Computed values

| crystal | symmetry | method | remark | result |
|---|---|---|---|---|
| InAl2NP2 | No. 44 | LAK | doubtful | directionally averaged hole effective mass (harmonic mean) 0.372 m_e |
| Y2Cl2I3Br | No. 1 | r2SCAN+D3(BJ) | - | directionally averaged hole effective mass (harmonic mean) 1.236 m_e |
| Ba3PCl3 | No. 221 | DFT-LDA | - | directionally averaged hole effective mass (harmonic mean) 0.347 m_e |
| MgOCl | No. 12 | rVV10 | doubtful | directionally averaged hole effective mass (harmonic mean) 1.703 m_e |
| NaIrSSe | No. 160 | MS-PBEl | - | directionally averaged hole effective mass (harmonic mean) 0.896 m_e |
| LaY3TeSe3At4 | No. 8 | HSE06+D3(BJ) | - | directionally averaged hole effective mass (harmonic mean) 0.456 m_e; mixing energy relative to La4TeSe3At4 and Y4TeSe3At4 in the Cm structure 2.278 meV per atom |
| LaFClI | No. 160 | rVV10 | doubtful | directionally averaged hole effective mass (harmonic mean) 0.839 m_e |
| CsIBr2 | P63/mmc | SCAN | - | directionally averaged hole effective mass (harmonic mean) 1.968 m_e |
| AlGa3C2O2 | Fmm2 | r²SCAN | doubtful | directionally averaged hole effective mass (harmonic mean) 0.527 m_e |
| InSb3STe2Se3 | No. 8 | r2SCAN-L | - | directionally averaged hole effective mass (harmonic mean) 0.503 m_e |
| Mg4ZnS5 | I-4m2 | r²SCAN | - | directionally averaged hole effective mass (harmonic mean) 0.827 m_e |
| Cd8S7O | No. 156 | WC | - | directionally averaged hole effective mass (harmonic mean) 0.282 m_e; mixing energy relative to CdS and CdO in the P63mc structure 18.86 meV per atom |
| gallium aluminum sulfide (GaAlS3) | No. 161 | r²SCAN | - | directionally averaged hole effective mass (harmonic mean) 0.635 m_e; G_VRH 46.57 GPa; E_VRH 121.4 GPa; C11 180.1 GPa; C12 79.70 GPa |
| Be2Mg2SeTe3 | No. 160 | optB86b-vdW | - | directionally averaged hole effective mass (harmonic mean) 0.448 m_e |
| KTlH2Br4 | No. 97 | r2SCAN+SOC | - | directionally averaged hole effective mass (harmonic mean) 0.696 m_e |
| BiFeB2O6 | No. 148 | r2SCAN-L | not the ground state | directionally averaged hole effective mass (harmonic mean) 1.231 m_e; largest on-site spin moment 4.050 μB |
| Ba3GeO5 | P-43m | GGA-PBEsol | doubtful | directionally averaged hole effective mass (harmonic mean) 0.999 m_e |
| K2PdS2 | Cmc21 | r²SCAN | doubtful | directionally averaged hole effective mass (harmonic mean) 1.576 m_e |
| Zn4STe3 | No. 8 | r2SCAN+SOC | - | directionally averaged hole effective mass (harmonic mean) 0.222 m_e |
| Hf2ZrS2Se4 | P3m1 | vdW-DF-cx | - | directionally averaged hole effective mass (harmonic mean) 0.264 m_e |
| Al2BP2As | No. 156 | GGA-PBEsol | - | directionally averaged hole effective mass (harmonic mean) 0.279 m_e; G_VRH 55.12 GPa; E_VRH 138.5 GPa; C11 168.4 GPa; C12 50.67 GPa |
| calcium tin telluride (Ca3SnTe4) | No. 221 | SG4 | - | directionally averaged hole effective mass (harmonic mean) 0.046 m_e; G_VRH 23.71 GPa; E_VRH 59.81 GPa; ω_max(Γ) of the simulation cell 172.8 cm^-1; Poisson's ratio ν_H in the Hill approximation 0.262; polycrystalline P-wave velocity 3.842 km s⁻¹ |
| strontium aluminum telluride (SrAl2Te4) | No. 125 | mBJ | - | directionally averaged hole effective mass (harmonic mean) 0.636 m_e |
| GaAlB2N4 | Amm2 | DFT-LDA | - | directionally averaged hole effective mass (harmonic mean) 0.623 m_e |
| Ge6S2SeTe3 | No. 12 | r²SCAN | doubtful: the gap is so narrow that the bands may be inverted | directionally averaged hole effective mass (harmonic mean) 0.028 m_e |
| Pb3Cl3IBr2 | No. 146 | r2SCAN+rVV10 | - | directionally averaged hole effective mass (harmonic mean) 0.957 m_e; ω_max(Γ) of the simulation cell 162.1 cm^-1; mixing energy relative to PbClI and PbClBr in the P3m1 structure 2.449 meV per atom |
| MgPbP2 | I-42d | DFT-LDA | - | directionally averaged hole effective mass (harmonic mean) 0.163 m_e; G_VRH 23.07 GPa; E_VRH 60.97 GPa; C11 74.51 GPa; C12 47.46 GPa |
| cesium zinc iodide (CsZnI3) | No. 36 | r²SCAN | doubtful | directionally averaged hole effective mass (harmonic mean) 0.983 m_e |
| Rb2MgGeTe4 | No. 121 | r²SCAN | - | directionally averaged hole effective mass (harmonic mean) 0.745 m_e |
| AgTlTe | Cmcm | GGA-PBEsol | doubtful: the gap is so narrow that the bands may be inverted | directionally averaged hole effective mass (harmonic mean) 0.352 m_e |
| Ba3Sr3S2Se4 | No. 8 | GGA-PBEsol | - | directionally averaged hole effective mass (harmonic mean) 0.496 m_e; G_VRH 26.38 GPa; E_VRH 66.02 GPa; ω_max(Γ) of the simulation cell 228.0 cm^-1; mixing energy relative to Ba3SSe2 and Sr3SSe2 in the P-3m1 structure 19.00 meV per atom; Poisson's ratio ν_H in the Hill approximation 0.251 |
| H5NCl2 | No. 44 | r2SCAN+D4 | doubtful | directionally averaged hole effective mass (harmonic mean) 4.013 m_e |